DFT results

DFT-r2SCAN predicts that Mn4CuC2As (P-6m2) (on the lattice of Mn4AuC2As) has an elastic stiffness c13 of 53.41 GPa, an elastic stiffness c33 of 125.3 GPa, an elastic stiffness c44 of 50.93 GPa, a maximum atom-resolved spin moment of 2.747 μB, a νH of 0.262 and a longitudinal wave velocity of the polycrystalline aggregate of 5.045 km s⁻¹.
DFT-PBEsol predicts that Ta2Re (I4/mmm) has an elastic stiffness c13 of 179.6 GPa, an elastic stiffness c33 of 410.6 GPa, an elastic stiffness c44 of 134.8 GPa, a νH of 0.288, a longitudinal wave velocity of the polycrystalline aggregate of 4.907 km s⁻¹ and a polycrystalline shear wave velocity of 2.677 km s⁻¹.
DFT-r2SCAN gives ordered In0.5Al0.5P0.25Sb0.75 (P-4m2) an elastic stiffness c13 of 39.91 GPa, an elastic stiffness c33 of 81.42 GPa, an elastic stiffness c44 of 38.20 GPa, a νH of 0.265, a hardness (Vickers, empirical estimate) of 4.516 GPa and a longitudinal wave velocity of the polycrystalline aggregate of 4.447 km s⁻¹.
DFT-PBEsol predicts that Ti7Sn (I4/mmm) has an elastic stiffness c13 of 106.2 GPa, an elastic stiffness c33 of 120.0 GPa, an elastic stiffness c44 of 53.59 GPa, a maximum atom-resolved spin moment of 0.304 μB, a νH of 0.395 and a longitudinal wave velocity of the polycrystalline aggregate of 5.140 km s⁻¹.
DFT-r2SCAN predicts that Cd3Zn5S6Te2 (P3m1) has an elastic stiffness c13 of 39.80 GPa, an elastic stiffness c33 of 114.8 GPa, an elastic stiffness c44 of 19.23 GPa, a νH of 0.330, a longitudinal wave velocity of the polycrystalline aggregate of 4.387 km s⁻¹ and a polycrystalline shear wave velocity of 2.209 km s⁻¹.
DFT-r2SCAN predicts that InAl5As3Sb3 (P3m1) has an elastic stiffness c13 of 31.68 GPa, an elastic stiffness c33 of 124.0 GPa, an elastic stiffness c44 of 30.94 GPa, a νH of 0.260, a hardness (Vickers, empirical estimate) of 5.277 GPa and a longitudinal wave velocity of the polycrystalline aggregate of 5.013 km s⁻¹.
DFT-PBEsol predicts that CaLa2IrO6 (R-3) (on the lattice of CaLa2CoO6) has an elastic stiffness c13 of 152.0 GPa, an elastic stiffness c33 of 223.1 GPa, an elastic stiffness c44 of 22.56 GPa, a maximum atom-resolved spin moment of 0.490 μB, a νH of 0.443 and a longitudinal wave velocity of the polycrystalline aggregate of 5.313 km s⁻¹.
DFT-PBEsol gives RuPb2 (P4/mmm) an elastic stiffness c13 of 34.01 GPa, an elastic stiffness c33 of 114.3 GPa, an elastic stiffness c44 of 3.56 GPa and a νH of 0.397.
DFT-r2SCAN predicts that Pd5Co2Sn (I4/mmm) has an elastic stiffness c13 of 138.7 GPa, an elastic stiffness c33 of 218.4 GPa, an elastic stiffness c44 of 66.28 GPa, a maximum atom-resolved spin moment of 2.219 μB, a νH of 0.351 and a longitudinal wave velocity of the polycrystalline aggregate of 4.719 km s⁻¹.
DFT-r2SCAN predicts that MgZrN2 (I41/amd) has an elastic stiffness c13 of 119.5 GPa, an elastic stiffness c33 of 265.1 GPa, an elastic stiffness c44 of 161.1 GPa, a νH of 0.210, a longitudinal wave velocity of the polycrystalline aggregate of 8.653 km s⁻¹ and a polycrystalline shear wave velocity of 5.244 km s⁻¹.
DFT-r2SCAN predicts that MnFe3Ni12 (P4/mmm) (on the lattice of MnPd3Ni12) has an elastic stiffness c13 of 113.2 GPa, an elastic stiffness c33 of 231.6 GPa, an elastic stiffness c44 of 120.7 GPa, a maximum atom-resolved spin moment of 3.779 μB, a νH of 0.253 and a longitudinal wave velocity of the polycrystalline aggregate of 5.735 km s⁻¹.
BEEF-vdW predicts that MgAg2TiSe4 (I-4) has an elastic stiffness c13 of 37.21 GPa, an elastic stiffness c33 of 50.20 GPa, an elastic stiffness c44 of 12.57 GPa, a νH of 0.387, a longitudinal wave velocity of the polycrystalline aggregate of 3.490 km s⁻¹ and a polycrystalline shear wave velocity of 1.500 km s⁻¹.
DFT (LDA) predicts that V2PdCu (P4/mmm) has an elastic stiffness c13 of 178.2 GPa, an elastic stiffness c33 of 327.4 GPa, an elastic stiffness c44 of 132.2 GPa and a νH of 0.340.
DFT (LDA) predicts that L11 PtCu (R-3m) has an elastic stiffness c13 of 156.8 GPa, an elastic stiffness c33 of 389.9 GPa, an elastic stiffness c44 of 64.46 GPa, a νH of 0.333, a longitudinal wave velocity of the polycrystalline aggregate of 4.813 km s⁻¹ and a polycrystalline shear wave velocity of 2.410 km s⁻¹.
DFT-PBEsol predicts that CsRbLi2Te2 (P4mm) has an elastic stiffness c13 of 12.10 GPa, an elastic stiffness c33 of 26.00 GPa, an elastic stiffness c44 of 7.21 GPa, a νH of 0.264, a longitudinal wave velocity of the polycrystalline aggregate of 2.771 km s⁻¹ and a polycrystalline shear wave velocity of 1.569 km s⁻¹.
DFT-HSE06 predicts that MnIr2Al4 (R-3m) has an elastic stiffness c13 of 82.43 GPa, an elastic stiffness c33 of 288.4 GPa, an elastic stiffness c44 of 66.29 GPa, a maximum atom-resolved spin moment of 3.977 μB, a νH of 0.285 and a longitudinal wave velocity of the polycrystalline aggregate of 5.607 km s⁻¹.